[rev-vdW-DF2] RuHF₄(ads) on Ru(0001): shortest bond from adsorbate Ru to surface Ru = 2.44 Å, shortest bond from adsorbate F to surface Ru = 2.10 Å, shortest bond from adsorbate H to surface Ru = 1.86 Å, longest Ru-F bond length within the adsorbate = 2.13 Å, Ru-H bond length within the adsorbate = 1.70 Å